{"compound": "rhombohedral nickel subsulfide (011̄2) grown on ferroelectric orthorhombic hafnium oxide (110)", "method": "r²SCAN+rVV10", "remark": "this method failed a lab check: work of separation", "work of separation [J/m²]": 1.15}
{"compound": "P6/mmm VB2(10-11) on Pnma CoB(110)", "method": "r²SCAN+rVV10", "work of separation [J/m²]": 3.84, "shortest distance across [Å]": 1.69, "contact potential [eV]": -0.58}
{"compound": "orthorhombic indium monosulfide (101) grown on monoclinic barium bismuthate (001)", "method": "r²SCAN+rVV10", "work of separation [J/m²]": 1.27, "shortest distance across [Å]": 2.04, "interface dipole [eV]": 1.62}
{"compound": "hexagonal zinc oxide (101̄0) grown on γ-Ca₂GeO₄ (100)", "method": "r²SCAN+rVV10", "work of separation [J/m²]": 1.62, "shortest distance across [Å]": 2.02, "interface dipole [eV]": 2.11}